{"formula": "In2Ga6As5Sb3", "sg": "P3m1", "case": "Ge substituting for Sb (next to 1 Ga and 3 In), 1 in 9", "xc": "SG4", "remark": "doubtful: it includes the strain energy of another functional's geometry", "substitution energy [eV]": -0.08}
{"formula": "Ge5SSe3Te", "sg": "R3m", "case": "gallium on the germanium site (Ga_Ge) (next to 3 S), substituted fraction x = 1/20", "xc": "LDA", "substitution energy [eV]": -0.32}